## bismuth, (11-20)-oriented slab, ~14 Å thick, outermost Bi replaced by Ge
DFT-PBE results
mean distance to the nearest neighbour: 2.800 Å
height between the outermost atoms: 10.48 Å
distance from a replaced site to the nearest atom of the rest of the film: 2.848 Å

## Li-Ag-Cd compound LiAg2Cd (space group No. 225), (110) surface plane, thickness t = 4.6 Å
DFT-PBEsol results
mean distance to the nearest neighbour: 2.795 Å
distance between the film's outermost nuclei: 3.105 Å
shortest distance between two atoms: 2.788 Å

## niobium tungsten chromium nitride NbWCr2N2 (space group No. 129), (100) surface plane, thickness t = 9.0 Å
DFT-PBE results
remark: doubtful
mean distance to the nearest neighbour: 2.012 Å
distance between the film's outermost nuclei: 7.995 Å
shortest distance between two atoms: 1.860 Å

## NiAs-type nickel(II) telluride(10-10) surface, thickness t = 6.9 Å
DFT-PBEsol results
mean distance to the nearest neighbour: 2.541 Å
distance between the film's outermost nuclei: 5.506 Å
shortest distance between two atoms: 2.497 Å

## hexagonal rhenium diboride(10-10) surface, thickness t = 7.5 Å
DFT-PBEsol results
mean distance to the nearest neighbour: 1.900 Å
distance between the film's outermost nuclei: 5.560 Å
shortest distance between two atoms: 1.721 Å

## cubic sodium sulfide(111) surface, thickness t = 7.5 Å
DFT-r2SCAN results
mean distance to the nearest neighbour: 2.803 Å
distance between the film's outermost nuclei: 5.496 Å
shortest distance between two atoms: 2.791 Å

## platinum nickel germanide PtNiGe2 (space group No. 11), (010) surface plane, thickness t = 3.6 Å
DFT-PBEsol results
mean distance to the nearest neighbour: 2.415 Å
distance between the film's outermost nuclei: 2.735 Å
shortest distance between two atoms: 2.384 Å

## CdHgSTe(11-20) surface (space group No. 160), thickness t = 6.5 Å
DFT-PBEsol results
mean distance to the nearest neighbour: 2.559 Å
distance between the film's outermost nuclei: 5.010 Å
shortest distance between two atoms: 2.455 Å

## tantalum niobium selenide TaNb3Se8, free-standing 2D crystal
DFT-PBEsol results
mean distance to the nearest neighbour: 2.580 Å
height between the outermost atoms: 3.408 Å
lattice constant a: 6.846 Å
mean distance from Ta to its 6 nearest neighbours: 2.581 Å
mean distance from Nb to its 6 nearest neighbours: 2.590 Å

## full-Heusler LiIrGa2(110) surface, thickness t = 6.4 Å
DFT-r2SCAN results
mean distance to the nearest neighbour: 2.569 Å
distance between the film's outermost nuclei: 4.860 Å
shortest distance between two atoms: 2.515 Å

## BaAsBr (space group Cc), (010) surface, 4.9 Å film
DFT-PBEsol results
remark: doubtful: the cells may differ in a second way, such as a distortion that only some of them made, so their differences needn't come from the stated change
mean distance to the nearest neighbour: 2.943 Å
distance between the film's outermost nuclei: 3.982 Å
shortest distance between two atoms: 2.309 Å

## indium arsenide, (10-10)-oriented slab, ~8 Å thick, outermost As replaced by N
DFT-PBE results
mean distance to the nearest neighbour: 2.367 Å
height between the outermost atoms: 3.391 Å
distance from a replaced site to the nearest atom of the rest of the film: 2.257 Å

## 2H-niobium disulfide, free-standing 2D crystal, 4L
PBE+D3(BJ) results
mean distance to the nearest neighbour: 2.467 Å
height between the outermost atoms: 21.11 Å
mean spacing of the layers: 5.990 Å

## VGaSb (space group P3112), (0001) surface, 11.6 Å film
DFT-PBEsol results
mean distance to the nearest neighbour: 2.662 Å
distance between the film's outermost nuclei: 9.892 Å
shortest distance between two atoms: 2.558 Å

## strontium aluminum silicide SrAl2Si2 (space group No. 164), (11-20) surface plane, thickness t = 8.4 Å
DFT-PBEsol results
mean distance to the nearest neighbour: 2.598 Å
distance between the film's outermost nuclei: 6.526 Å
shortest distance between two atoms: 2.436 Å

## Al (space group Fm-3m), (001) surface, 6.0 Å film
DFT (LDA) results
mean distance to the nearest neighbour: 2.817 Å
distance between the film's outermost nuclei: 4.123 Å
shortest distance between two atoms: 2.817 Å

## AlBN2(11-20) surface (space group No. 156), thickness t = 7.1 Å
DFT-PBEsol results
mean distance to the nearest neighbour: 1.592 Å
distance between the film's outermost nuclei: 5.992 Å
shortest distance between two atoms: 1.437 Å

## In-Al-Bi compound InAlBi2 (space group No. 166), (11-20) surface plane, thickness t = 4.3 Å
DFT-PBE results
mean distance to the nearest neighbour: 2.834 Å
distance between the film's outermost nuclei: 3.474 Å
shortest distance between two atoms: 2.831 Å

## Al2AsSb(11-20) surface (space group No. 160), thickness t = 8.5 Å
DFT-PBE results
mean distance to the nearest neighbour: 2.521 Å
distance between the film's outermost nuclei: 7.297 Å
shortest distance between two atoms: 2.456 Å

## In3P2As(010) surface (space group No. 44), thickness t = 18.9 Å
DFT-r2SCAN results
mean distance to the nearest neighbour: 2.559 Å
distance between the film's outermost nuclei: 17.35 Å
shortest distance between two atoms: 2.523 Å

## cobalt nickel silicide CoNiSi2 (space group No. 4), (001) surface plane, thickness t = 4.4 Å
DFT-PBEsol results
mean distance to the nearest neighbour: 2.265 Å
distance between the film's outermost nuclei: 2.804 Å
shortest distance between two atoms: 2.246 Å

## InGaS2Te(010) surface (space group No. 44), thickness t = 11.2 Å
DFT-r2SCAN results
remark: doubtful: the cell's symmetry or starting geometry may have kept it from a lower structure
mean distance to the nearest neighbour: 2.410 Å
distance between the film's outermost nuclei: 11.29 Å
shortest distance between two atoms: 2.242 Å

## ZrTiO4 (space group P21/m), (010) surface, 7.2 Å film
DFT-PBEsol results
mean distance to the nearest neighbour: 1.905 Å
distance between the film's outermost nuclei: 5.640 Å
shortest distance between two atoms: 1.781 Å

## rock-salt zirconium carbide(110) surface, thickness t = 11.6 Å
DFT-PBEsol results
mean distance to the nearest neighbour: 2.268 Å
distance between the film's outermost nuclei: 9.745 Å
shortest distance between two atoms: 2.189 Å